Simulation summary

We ran PBEsol on a neutral Sn vacancy (site 1 of 2) in HfSn3O8 (Immm) (24-atom cell) (remark: doubtful) and found that its calculated largest gap near E$_{F}$ is 1.809 eV.